First-principles data

YRh3Si2 [#74]
functional: r²SCAN
mean on site force constant (Y): 87 N/m
mean on site force constant (Rh): 211 N/m
mean on site force constant (Si): 200 N/m

TaSi2 [#139]
functional: r²SCAN
superconducting temperature at other mu star (0.10): 0.15 K
superconducting temperature at other mu star (0.16): 0.00 K

Ba7Sn(BO3)6 [#148], temperature: 600 K
functional: r²SCAN
cubic forces at classical thermal displacements percent of harmonic: 20
four phonon percent of heat carrying phonons scattering: 20
tunnelling percent of conductivity: 51

Ag2InGaS4 [I-4], holes
functional: r2SCAN+SOC
remark: The undoped crystal's own electrons and holes change the coefficient by 10 μV/K or more up to 10¹⁸ per cm³ at 900 K, and the second set's often at heavier doping and lower temperature too. Those values hang on the gap, and on giving electrons and holes the same relaxation time. r2SCAN usually makes a gap too narrow. HSE06 gives these bands a gap of 1.83 eV
Seebeck coefficient at 900 K (doping 1e+18 per cm³): 739 μV/K
Seebeck coefficient at 900 K (doping 1e+19 per cm³): 567 μV/K
Seebeck coefficient at 900 K (doping 1e+20 per cm³): 370 μV/K
Seebeck coefficient at 900 K (doping 1e+21 per cm³): 186 μV/K

β-Cu2HgI4
functional: r2SCAN+rVV10
nearest neighbours (Cu–I): 2.60 Å
nearest neighbours (Hg–I): 2.83 Å

SrCo4O8 [#12]
functional: r2SCAN+U
volume: 12.3 Å³ per atom

Fe3B2 [#127]
functional: r²SCAN
highest mode slope: 2.9 cm-1/GPa
highest mode Gruneisen parameter: 0.93
bulk modulus: 237 GPa

Mg2ZnSeS2 [Cmc21], at 300 K
functional: r²SCAN
frequency below which heat is carried in 100 nm grains (50%): 69 cm-1
frequency below which heat is carried in 100 nm grains (90%): 166 cm-1

RbCd(CO3)F [#188]
functional: r²SCAN
strongest Raman line: 281 cm-1
strongest Raman line percent of area: 44
strongest Raman line efficiency: 65 ×10⁻⁹ per cm per sr
total Raman efficiency: 150 ×10⁻⁹ per cm per sr
mean electronic permittivity: 2.56

Ca4V2O9 [P-3c1], electrons
functional: r2SCAN+SOC
remark: The electrons are so heavy that they may hop rather than move in bands, which the calculation assumes
Seebeck coefficient at 600 K (doping 1e+18 per cm³): -832 μV/K
Seebeck coefficient at 600 K (doping 1e+19 per cm³): -634 μV/K
Seebeck coefficient at 600 K (doping 1e+20 per cm³): -435 μV/K
Seebeck coefficient at 600 K (doping 1e+21 per cm³): -235 μV/K

CuSnIrS4 [#74]
functional: r²SCAN
strongest infrared line: 267 cm-1
strongest infrared line's intensity: 241 km/mol
total infrared intensity: 829 km/mol
highest polar longitudinal frequency: 389 cm-1

LaY3O6 [Ia-3], La 3d5/2 core level
functional: HSE06
binding energy from the valence band top: 826.30 eV

SrAl2Sb2O7 [R32]
functional: r²SCAN
largest shear thickness coupling k2: 1.3 %
largest clamped film e31f: 0.28 C/m²
largest harvesting figure: 1.0 GPa

tetragonal Rb2TeBr6 [#87]
functional: r2SCAN+rVV10
highest phonon frequency: 225 cm-1
highest longitudinal phonon frequency at gamma: 224 cm-1
mean phonon frequency: 85 cm-1
Debye temperature of the mean phonon frequency: 164 K
widest phonon gap: 58 cm-1
zero point energy: 15.9 meV/atom

La3AgSiS7 [#173]
functional: r²SCAN
highest polar longitudinal frequency: 560 cm-1

MnIn(BO3)2 [#2], temperature: 600 K
functional: r2SCAN+U
lattice thermal conductivity within one 100 nm grain (a): 5.6 W/(m K)
lattice thermal conductivity within one 100 nm grain (b): 4.6 W/(m K)
lattice thermal conductivity within one 100 nm grain (c): 4.0 W/(m K)